Computed values

CdBeTe2 (space group Pna21) | a search for surface states (r2SCAN+rVV10) (remark: may differ on a face or cut of like energy) | calculated combined extension of occupied and unoccupied surface states into the gap: 0.00 eV | calculated energy by which filled surface states extend into the bandgap: 0.00 eV | calculated in-gap extent of unoccupied surface states below the bulk CBM: 0.00 eV
Ca5Ge2Po2 (space group Cmce), elements: metals | r²SCAN | minimum anti-site pair energy: 2.13 eV
LiLa3Mg2Ag3As6 (space group P31m), neutral lanthanum vacancy | r²SCAN | change in total cell magnetization due to one vacancy: 0.00 μB
CdZn3SeS3 (space group R3m) | HSEsol | net magnetization: 0.00 μB per atom
yttrium metaphosphate (space group C2221) | HSE06 | calculated band-gap energy: 7.61 eV
vanadium copper silicide (VCuSi) (space group P4/nmm) | r²SCAN | net magnetization: 0.00 μB per atom
Ta-W-Co-Al compound Ta2W6CoAl (space group Cmmm) | r²SCAN | atomic volume: 15.6 A^3/atom
titanium nitrate (space group P21/c), (110) facet | r2SCAN+rVV10 | surface energy: 0.13 J/m2
NaSrP (space group F-43m) | r²SCAN | net magnetization: 0.00 μB per atom
sodium calcium tungsten nitride (Na4CaWN4) (space group Cm), (010) facet | r²SCAN | surface energy: 0.58 J/m2
Si2OSe3 (space group P-4n2) | r²SCAN | atomic volume: 25.1 A^3/atom
Mg2AlGe2P5 (space group C2221) | HSE06's gap, shifted by Allen-Heine-Cardona theory (r2SCAN) and a learned potential's expansion (of a structure that only it relaxed) | band gap energy Eg at room temperature (phonons calculated with r2SCAN): 1.95 eV
TiGeSi (space group Cmcm) | PBEsol | ΔEf: -0.59 eV per atom
lithium hafnium zirconium nitride (Li6HfZr2N6) (space group P-31m) | HSE06 | calculated minimum direct energy gap: 3.44 eV | calculated band gap including spin-orbit coupling: 2.78 eV
Sr2ZnTaO5F (space group Pc), ion: Mn2+ | r2SCAN+U, scaled to measurement | r2SCAN+U-derived photon energy of Mn(II) emission: 1.61 eV
bismuth gallium oxide (BiGaO3) (space group R3c) | r²SCAN | ρ: 8.95 g/cm3 | E_compound − E_competing phases: 51 meV/atom | energy of cohesion: 4.38 eV per atom
hafnium tantalum gallium carbide (Hf2Ta2GaC3) (space group P63/mmc) | r²SCAN | ρ: 12.81 g/cm3 | energy of cohesion: 7.63 eV per atom | total DOS at the Fermi energy: 0.30 per eV per atom
MgPdSe (space group F-43m), (210) surface | r²SCAN | surface energy: 0.43 J/m2
calcium cobalt nitride (Ca7Co8N8) (space group P-4m2) | r²SCAN | modulus of rigidity (G): 52 GPa | E: 131 GPa
yttrium indium oxide (YIn7O12) (space group R3) | HSE06 | calculated band gap including spin-orbit coupling: 3.10 eV
Ba10(O2)(PO4)6 (space group P-1) | r²SCAN | atomic volume: 16.4 A^3/atom
Cs2Na (space group P63/mmc) | r2SCAN+rVV10 | ΔEf: 0.06 eV per atom
Hf3Ti3BBi2 (space group P-62m) | r²SCAN | maximum on-site magnetic moment: 0.67 μB | μ0M: 0.00 T | magnitude of the spin polarisation of the Fermi-level density of states: 0.00 % | energy advantage of parallel spin alignment over the best alternative arrangement: -10.8 meV per magnetic atom
tantalum molybdenum sulfide (Ta2MoS6) (space group P63/mcm) | r²SCAN | calculated band-gap energy: 0.00 eV
GdY2Sc3O6(O2)3 (space group Cm) | r²SCAN | ΔEf: -3.14 eV per atom
Tl2WO4 (space group P-1) | HSE06 | calculated minimum direct energy gap: 3.23 eV
RbCa7W7ReO32 (space group P-4) | r2SCANh | calculated band-gap energy: 3.69 eV
lithium thorium iodide (Li2ThI6) (space group P321) | HSE06 | calculated band-gap energy: 3.84 eV
silver arsenide (space group Pmmn), (101) facet, slab: large | BEEF-vdW, on RPBE's structures | S adsorption energy (BEEF-vdW): 0.05 eV
PtCu2Be8Zn (space group R3m), interstitial H | r²SCAN (remark: in a cell of 36 atoms) | Eb of one added H atom: -0.89 eV | volume change on inserting one H atom: 4.2 Å³
GeSb2O6 (space group P312) | r2SCAN+D4 | incompressibility: 134 GPa
rubidium sodium lithium oxide (Rb4NaLi3O4) (space group Cm) | r2SCAN+rVV10 | atomic volume: 16.9 A^3/atom